DFT results

formula, space group, theory, spin moment of Mo [μB]
Mo5Ge3, P63/mcm, HSEsol, 0.40
lacunar spinel Mo4GaS8, "F-43m, No. 216", OFR2, 0.16